Calculated properties

Crystal  Symmetry  Case  Functional  Substitution energy [eV]
In4Ga3N7  Cm  C substituting for N (site 6 of 7), 1 in 21  r2SCAN+D3(BJ)-ATM  3.21